Calculated properties

At the rev-vdW-DF2 level, the band of the bend of OH bonded to Si (mixed with the antisymmetric Si-O stretch of OH bonded to Si; the 3rd highest in wavenumber of 3 such; one mode per cell) at the reacting site before the step O-H* + (O)2Hf(C5H5)(NMe2)* → (O)3Hf(C5H5)* + HNMe2 (earlier: HfCp(NMe2)3 binds at O-H and loses NMe2 as HNMe2, then the grafted group loses NMe2 as HNMe2 to another O-H) on amorphous SiO2 surface with 4.1 OH groups per nm² (1.5 nm² cell) (remark: such values missed their lab check in r2SCAN+rVV10; one small patch, and a learned potential made the glass) shows a harmonic wavenumber of 869 cm-1.